DFT results

Compound  Case  Method  Remark  Thermochemical onset at 0 K [eV]
gas-phase reaction e + Ge2H4 → GeH2GeH + H⁺ + 2e  parent molecule: digermene  PBE0-D3(BJ)//ωB97X-D3(BJ)  not checked against measurements  16.34